DFT (PBEsol) gives the band of the antisymmetric N-H stretch of weakly hydrogen-bonded NH2 bonded to Hf and Si (the higher in wavenumber of 2 such; one mode per cell) at the reacting site after the step N-H* + N-HfCl3* → (N)2HfCl2* + HCl (earlier: HfCl4 binds at N-H and loses Cl as HCl) on β-phase Si3N4 (0001) surface with areal densities of 6.0 NH2/nm² and 6.0 NH/nm² (1.5 nm² per periodic cell) (remark: another conformer than in r2SCAN+rVV10; the product may have lower forms) an avg. bond length (stretching bonds) of 1.025 Å.
rev-vdW-DF2 predicts that the band of the Si-O stretch of OH bonded to Si (mixed with the Si-O stretch of O bonded to Hf and Si; the higher in wavenumber of 2 such; one mode per cell) at the reacting site after the step O-H* + O-HfBr3* → (O)2HfBr2* + HBr (earlier: HfBr4 binds at O-H and loses Br as HBr) on amorphous SiO2 with 4.1 OH per nm² (1.5 nm² cell) (remark: one small patch, and a learned potential made the glass; the product may have lower forms) has an avg. bond length (stretching bonds) of 1.617 Å.
rev-vdW-DF2 predicts that the band of the antisymmetric C-H stretch of CH3 bonded to Si (6 modes per cell) at the reacting site before the step O-SiMe3* + TiCl4 → O-TiCl3* + SiMe3Cl (earlier: SiMe3(NMe2) binds at O-H and loses NMe2 as HNMe2) on hydroxylated (0001) surface of α-Al2O3 at a bridging OH coverage of 15.3 nm⁻² (1.4 nm² per periodic cell) has an avg. bond length (stretching bonds) of 1.104 Å.
r2SCAN+rVV10 predicts that the band of the Hf-O stretch of OH bonded to Hf (one mode per cell) at the reacting site before the step O-H* + TaCl5 → O-TaCl4* + HCl on hydroxylated monoclinic HfO2(-111), with 2.3 terminal OH and 2.3 bridging OH per nm² (1.3 nm² cell) has an avg. bond length (stretching bonds) of 2.037 Å and a Cartesian harmonic force constant k coupling the two atoms along their bond of 12.6 eV/Å².
rev-vdW-DF2 gives the band of the O-H stretch of hydrogen-bonded OH bonded to Ga and In (one mode per cell) at the reacting site before the step O-H* + O-AlCl2* → (O)2AlCl* + HCl (earlier: AlCl3 monomer binds at O-H and loses Cl as HCl) on amorphous InGaZnO4 with a surface OH density of 6.9 nm⁻² (1.2 nm² per periodic cell) (remark: one small patch, and a learned potential made the glass; other bonds also changed, which the equation doesn't show) an avg. bond length (stretching bonds) of 0.997 Å.
rev-vdW-DF2 predicts that the band of the symmetric Ge-H stretch of GeH3 bonded to Si (2 modes per cell) at the reacting site after the step Ge2H6(g) → GeH3* + GeH3* (at the two atoms of one dimer (bare Si and bare Si)) on otherwise H-terminated Si0.5Ge0.5(001)-(2×1) (2.5 nm² per periodic cell) (remark: the product may have lower forms) has an avg. bond length (stretching bonds) of 1.543 Å.
DFT (PBEsol) gives the band of the Ge-O stretch of OH bonded to Ge (4 modes per cell) at the reacting site before the step O-H* + SiMe3(NMe2) → O-SiMe3* + HNMe2 on Ge(100)-(2×1), with one OH and one H on each dimer, and every OH on the same side of the row (1.3 nm² cell) an avg. bond length (stretching bonds) of 1.812 Å.
r2SCAN+rVV10 predicts that the band of the C-C stretch of CH bonded to two C and Ru (mixed with the bend of CH bonded to two C and Ru; the lower in wavenumber of 2 such; 5 modes per cell) at the reacting site after the step Ru(EtCp)2 → C14H17Ru* + H* (Ru(EtCp)2 dissociates at a C-H bond of an ethyl's CH3) on pristine Ir(111) slab (1.0 nm² per periodic cell) (remark: the product may have lower forms) has an avg. bond length (stretching bonds) of 1.430 Å, a Cartesian harmonic force constant k coupling the two atoms along their bond of 27.5 eV/Å² and a relative contribution of the named vibration to the band of 47 %.